DFT results

compound; space group; system; method; remark; result
trigonal AuGeBi; #156; -; LDA; -; "D(E) averaged from about 0.2 eV below to about 0.2 eV above EF 0.465 states/eV per atom; mean Fermi velocity ⟨vF⟩ 10.53 10⁵ m/s"
A15 AuV₃; #223; -0.8% (110) biaxial strain; GGA-PBEsol; -; "D(E) averaged from about 0.2 eV below to about 0.2 eV above EF 1.730 states/eV per atom; energy relative to the unstrained structure 1.521 meV atom⁻¹; average in-plane stress (tensile positive) -2.395 GPa"
rhombohedral ZnCuPdLa; #160; -2.4% (112̄0) biaxial strain; GGA-PBEsol; -; "D(E) averaged from about 0.2 eV below to about 0.2 eV above EF 0.572 states/eV per atom; mean Fermi velocity ⟨vF⟩ 4.945 10⁵ m/s; average in-plane stress (tensile positive) -3.364 GPa"
tetragonal Ag₂MgSc₃; #123; -; HSE; -; "D(E) averaged from about 0.2 eV below to about 0.2 eV above EF 0.591 states/eV per atom; G_VRH 34.60 GPa; E_VRH 88.43 GPa; second-order elastic constant C11 104.3 GPa; second-order elastic constant C12 54.37 GPa; second-order elastic constant C13 54.88 GPa"
orthorhombic Ga₅N₄As; #44; -; r²SCAN; -; D(E) averaged from about 0.2 eV below to about 0.2 eV above EF 0.049 states/eV per atom
Ru5Al; P-6m2; -; OFR2; -; D(E) averaged from about 0.2 eV below to about 0.2 eV above EF 0.735 states/eV per atom
BaCuAlSi2; I-4m2; +1.6% uniaxial strain along [001]; HSE; -; "D(E) averaged from about 0.2 eV below to about 0.2 eV above EF 0.160 states/eV per atom; energy relative to the unstrained structure 1.391 meV atom⁻¹; uniaxial stress σ (positive in tension) 1.439 GPa"
trigonal Ta₄CP₂N; #164; with the lattice vectors of V₄CP₂N; LDA+SOC; -; D(E) averaged from about 0.2 eV below to about 0.2 eV above EF 0.393 states/eV per atom
tetragonal AlAu₅Hf; #123; with the lattice vectors of HfPt₅Al; HSE; -; D(E) averaged from about 0.2 eV below to about 0.2 eV above EF 0.455 states/eV per atom
hcp Rh; P63/mmc; -; HSE; -; D(E) averaged from about 0.2 eV below to about 0.2 eV above EF 1.326 states/eV per atom
ZrRuFePb; F-43m; on the lattice of ZrRuFeSn; r²SCAN; -; "D(E) averaged from about 0.2 eV below to about 0.2 eV above EF 0.186 states/eV per atom; mean Fermi velocity ⟨vF⟩ 1.765 10⁵ m/s; maximum spin magnetic moment on a single atom 0.000 Bohr magnetons"
monoclinic Ga₃AuCa₂; #8; -; LDA; -; D(E) averaged from about 0.2 eV below to about 0.2 eV above EF 0.435 states/eV per atom
rhombohedral Ag₄Ru; #166; with the lattice vectors of RuPt₄; PBEsol+SOC; -; "D(E) averaged from about 0.2 eV below to about 0.2 eV above EF 0.676 states/eV per atom; largest orbital moment magnitude on any atom 0.002 Bohr magnetons"
L10 IrTa; -; -; PBEsol+SOC; -; "D(E) averaged from about 0.2 eV below to about 0.2 eV above EF 0.759 states/eV per atom; mean Fermi velocity ⟨vF⟩ 6.114 10⁵ m/s"
orthorhombic RuW₂Ta₃; #35; -; r²SCAN; -; "D(E) averaged from about 0.2 eV below to about 0.2 eV above EF 0.761 states/eV per atom; ħω_p (directional average) 5.367 eV; orientation-averaged ρλ product 10.04 10⁻¹⁶ Ω m²"
orthorhombic CuSi; #71; -; LDA; -; "D(E) averaged from about 0.2 eV below to about 0.2 eV above EF 0.258 states/eV per atom; mean Fermi velocity ⟨vF⟩ 8.531 10⁵ m/s"
L12 Pd₃Cr; -; -; r²SCAN; not the ground state; "D(E) averaged from about 0.2 eV below to about 0.2 eV above EF 1.386 states/eV per atom; mean Fermi velocity ⟨vF⟩ 2.580 10⁵ m/s; near-EF spin polarization 53.86 %; maximum spin magnetic moment on a single atom 3.443 Bohr magnetons"
hexagonal Al₅CuRh₄; #187; -; LDA (VWN); -; D(E) averaged from about 0.2 eV below to about 0.2 eV above EF 0.604 states/eV per atom
rhombohedral AlTiH₆; #148; -; r²SCAN; doubtful: it relaxed to a cell whose proportions differ from the given one's by over 8%; "D(E) averaged from about 0.2 eV below to about 0.2 eV above EF 0.474 states/eV per atom; G_VRH 24.40 GPa; E_VRH 59.90 GPa; second-order elastic constant C11 54.76 GPa; second-order elastic constant C12 6.32 GPa; second-order elastic constant C13 33.31 GPa"
HfCoNiSi3; R3m; +1% biaxial strain in the (0001) plane, other dimensions held; SCAN; -; D(E) averaged from about 0.2 eV below to about 0.2 eV above EF 0.328 states/eV per atom
WTlOBr4; C2/m; -; HSE; -; D(E) averaged from about 0.2 eV below to about 0.2 eV above EF 0.504 states/eV per atom
monoclinic RhNb; #11; -; r²SCAN; -; "D(E) averaged from about 0.2 eV below to about 0.2 eV above EF 0.692 states/eV per atom; mean Fermi velocity ⟨vF⟩ 4.816 10⁵ m/s; ħω_p (directional average) 5.715 eV; orientation-averaged ρλ product 8.647 10⁻¹⁶ Ω m²"
hcp cadmium; -; -; BLYP; doubtful; "D(E) averaged from about 0.2 eV below to about 0.2 eV above EF 0.363 states/eV per atom; mean Fermi velocity ⟨vF⟩ 11.12 10⁵ m/s"
orthorhombic CuIrSr₂N₂; #47; with the lattice vectors of Ca₂IrCuN₂; EV93; -; D(E) averaged from about 0.2 eV below to about 0.2 eV above EF 0.322 states/eV per atom
cubic InSr₃O; #221; -; LAK; -; D(E) averaged from about 0.2 eV below to about 0.2 eV above EF 0.776 states/eV per atom
cubic CuNiTe; #216; -2% (001) biaxial strain; rMS-RPBEl; -; "D(E) averaged from about 0.2 eV below to about 0.2 eV above EF 0.492 states/eV per atom; mean Fermi velocity ⟨vF⟩ 6.084 10⁵ m/s; energy relative to the unstrained structure 4.575 meV atom⁻¹; average in-plane stress (tensile positive) -1.698 GPa"
orthorhombic NiCoB₂; #38; pressure: 12 GPa; optB88-vdW; -; "D(E) averaged from about 0.2 eV below to about 0.2 eV above EF 0.499 states/eV per atom; mean Fermi velocity ⟨vF⟩ 3.383 10⁵ m/s"
monoclinic Sn₂HfSe₆; #12; with the lattice vectors of TiSn₂Se₆; rVV10; -; D(E) averaged from about 0.2 eV below to about 0.2 eV above EF 0.206 states/eV per atom
tetragonal Zn₂Au₂La; #139; uniaxially strained by +0.5% along [001]; HISS+SOC; -; "D(E) averaged from about 0.2 eV below to about 0.2 eV above EF 0.464 states/eV per atom; energy relative to the unstrained structure 0.085 meV atom⁻¹; uniaxial stress σ (positive in tension) 0.277 GPa"
orthorhombic NbWC₂; #25; -; r²SCAN+SOC; -; "D(E) averaged from about 0.2 eV below to about 0.2 eV above EF 0.593 states/eV per atom; mean Fermi velocity ⟨vF⟩ 3.656 10⁵ m/s"
rhombohedral AlIn₄N₂Sb₃; #160; -; HSE; doubtful; D(E) averaged from about 0.2 eV below to about 0.2 eV above EF 0.144 states/eV per atom
tetragonal AgCoHf₄; #123; -; HSE; -; "D(E) averaged from about 0.2 eV below to about 0.2 eV above EF 0.405 states/eV per atom; near-EF spin polarization -30.63 %; maximum spin magnetic moment on a single atom 1.713 Bohr magnetons"